Calculated properties

PBEsol on HSE06 geometries predicts that a Zn$_{Al}$-Ge$_{Al}$ pair in wurtzite AlN (space group P6$_{3}$mc, No. 186) (charge +1, spin 1/2, about C1 symmetry, nucleus: N with 3 Al at 1.90 Å and 1 Zn at 2.22 Å, with the most spin) has a ¹⁴N isotropic hyperfine coupling constant of 10.6 MHz, a ¹⁴N anisotropic hyperfine constant b (A∥ = a + 2b) of 18.9 MHz, a C$_{Q}$(¹⁴N) of 3.66 MHz and an integrated spin magnetization in the atom's Voronoi volume of 0.399 electrons.
hybrid DFT (HSE06) gives a H$_{i}$-As$_{N}$ pair in wurtzite GaN (space group P6$_{3}$mc, No. 186) (charge 0, spin 1/2, about Cs symmetry, nucleus: N with 4 Ga at 1.94 to 1.95 Å, 4.82 Å from the atom with the most spin, mean of 2 alike) (remark: this charge is never the stable one) a ¹⁴N isotropic hyperfine coupling constant of 3.27 MHz, a ¹⁴N anisotropic hyperfine constant b (A∥ = a + 2b) of 0.19 MHz, a C$_{Q}$(¹⁴N) of -0.12 MHz, an EFG asymmetry (V$_{xx}$ − V$_{yy}$)/V$_{zz}$ of 0.74, an integrated spin magnetization in the atom's Voronoi volume of 0.005 electrons and a s-projected spin magnetization within the atom's PAW sphere of 0.001 electrons.
DD-PBE0 on HSE06 geometries predicts that a B$_{N}$ center in c-BN (charge +1, spin 1/2, about Cs symmetry, nucleus: N with 4 B at 1.54 to 1.59 Å, 2.39 Å from the atom with the most spin) (remark: the ground state is unsure) has a ¹⁴N isotropic hyperfine coupling constant of 8.20 MHz, a ¹⁴N anisotropic hyperfine constant b (A∥ = a + 2b) of 3.09 MHz, a C$_{Q}$(¹⁴N) of 0.73 MHz and an integrated spin magnetization in the atom's Voronoi volume of 0.046 electrons.
DD-PBE0 on HSE06 geometries gives Bi on Si's site in β-Si3N4 (space group P63/m) (charge 0, spin 1/2, about Cs symmetry, nucleus: N with 2 Si at 1.70 Å and 1 Bi at 2.09 Å, 3.32 Å from the atom with the most spin) (remark: this charge is never the stable one) a ¹⁴N isotropic hyperfine coupling constant of 35.8 MHz, a ¹⁴N anisotropic hyperfine constant b (A∥ = a + 2b) of 4.85 MHz, a C$_{Q}$(¹⁴N) of -2.61 MHz and an integrated spin magnetization in the atom's Voronoi volume of 0.088 electrons.